[DFT-PBEsol] vacancy-ordered double perovskite Cs2SnCl6 (110) surface, film 3.7 angstroms in thickness: calculated smallest direct gap = 3.143 eV [experimental value: bulk Cs2SnCl6 (vacancy-ordered double perovskite, Fm-3m): band gap 3.9 eV]
[DFT-PBE] GaAlN2 (P3m1): calculated smallest direct gap = 2.720 eV